Simulation summary

crystal; space group; system; theory; remark; result
Al3CuCo2; P4/mmm, No. 123; +1.5% biaxial strain in the (100) plane, other dimensions held; r2SCAN+rVV10; -; "density of states N(E) averaged over approximately E_F ± 0.2 eV 0.388 states/eV per atom; energy relative to the unstrained structure 6.295 meV per atom; mean biaxial stress (tension positive) 5.555 GPa"
ZrSc2Zn; P4/mmm, No. 123; -; PBEsol; -; "density of states N(E) averaged over approximately E_F ± 0.2 eV 1.044 states/eV per atom; mean magnitude of the group velocity on the Fermi surface 2.334 10⁵ m/s"
Pd2Ir; I4/mmm, No. 139; -; HSE06; -; "density of states N(E) averaged over approximately E_F ± 0.2 eV 1.101 states/eV per atom; mean magnitude of the group velocity on the Fermi surface 5.132 10⁵ m/s"
PtZrGe2; P4/nmm, No. 129; at 4 GPa; r2SCAN; -; density of states N(E) averaged over approximately E_F ± 0.2 eV 0.446 states/eV per atom
Sn2CoAg5; R3m, No. 160; -; PBEsol; -; "density of states N(E) averaged over approximately E_F ± 0.2 eV 0.496 states/eV per atom; spin polarization near E_F -28.36 %; largest atomic spin magnetic moment 0.961 μ_B"
TaHf2Cr4Mo; Pmmm; -; WC; -; density of states N(E) averaged over approximately E_F ± 0.2 eV 1.141 states/eV per atom
CoNi2Ge; P4/mmm; -; vdW-DF-C09; -; "density of states N(E) averaged over approximately E_F ± 0.2 eV 1.019 states/eV per atom; mean magnitude of the group velocity on the Fermi surface 1.575 10⁵ m/s; spin polarization near E_F -36.21 %; largest atomic spin magnetic moment 0.531 μ_B"
Mo2TiN; P63/mmc; -; AM05; -; density of states N(E) averaged over approximately E_F ± 0.2 eV 0.679 states/eV per atom
ZnZr6Sb2; P-62m, No. 189; at 3 GPa; PBEsol; -; density of states N(E) averaged over approximately E_F ± 0.2 eV 0.632 states/eV per atom
Hf2Co2Ag; P4/mbm; -; r2SCAN; doubtful: the k-mesh, or the interpolation on it, may be too coarse; density of states N(E) averaged over approximately E_F ± 0.2 eV 0.676 states/eV per atom
GaCo4Pt4; I4/mmm, No. 139; -; HSEsol; -; "density of states N(E) averaged over approximately E_F ± 0.2 eV 0.320 states/eV per atom; spin polarization near E_F -27.31 %; largest atomic spin magnetic moment 2.351 μ_B"
RhKF6; R-3, No. 148; -2% biaxial strain in the (10-10) plane; LDA; -; "density of states N(E) averaged over approximately E_F ± 0.2 eV 0.771 states/eV per atom; spin polarization near E_F -99.36 %; largest atomic spin magnetic moment 1.100 μ_B"